Computed values

When Li$_{3}$As (P6$_{3}$/mmc, No. 194) is calculated with HSE, the magnetic moment is 0.00 μB per atom.
We ran r2SCAN+rVV10 on Zn$_{2}$(Se$_{2}$O$_{4}$)(SeO$_{3}$) (P1, No. 1) and found that its magnetic moment is 0.00 μB per atom.
When Cs2AgGaF6 (#225) is calculated with r²SCAN, the magnetic moment is 0.00 μB per atom.
We ran r2SCAN+rVV10 on Pb5Bi2S8 (P-3m1) and found that its magnetic moment is 0.00 μB per atom.
When Cs$_{2}$NaGaI$_{6}$ (I4/m, No. 87) is calculated with r2SCAN+rVV10, the magnetic moment is 0.00 μB per atom.
We ran r²SCAN on Zr$_{6}$AuBi (Pm-3, No. 200) and found that its magnetic moment is 0.00 μB per atom.
When ScMgRh$_{4}$Tl$_{2}$ (P4/mmm, No. 123) is calculated with r²SCAN, the magnetic moment is 0.00 μB per atom.
We ran r2SCAN+rVV10 on BaPdSb$_{2}$ (Cmcm, No. 63) and found that its magnetic moment is 0.00 μB per atom.
When BaAl$_{2}$O$_{4}$ (P6$_{3}$22, No. 182) is calculated with r²SCAN, the magnetic moment is 0.00 μB per atom.
We ran r²SCAN on ordered K$_{0.25}$Na$_{1.75}$BeI$_{4}$ (Pm, No. 6) and found that its magnetic moment is 0.00 μB per atom.
We ran r²SCAN on CsYZnSe3 (Cmcm) and found that its magnetic moment is 0.00 μB per atom.
When PtSbS (P2$_{1}$3, No. 198) is calculated with r2SCAN+rVV10, the magnetic moment is 0.00 μB per atom.
We ran r²SCAN on Rb$_{2}$Cd$_{2}$SnSb (P4mm, No. 99) and found that its magnetic moment is 0.00 μB per atom.
When hexagonal GeSb2Te4 (R-3m) is calculated with r2SCAN+D4, the magnetic moment is 0.00 μB per atom.
When Mg$_{2}$ZnBN$_{3}$ (R3m, No. 160) is calculated with r2SCAN+rVV10, the magnetic moment is 0.00 μB per atom.
When Zr$_{2}$AsPo$_{2}$ (R-3m, No. 166) is calculated with r2SCAN+rVV10, the magnetic moment is 0.00 μB per atom.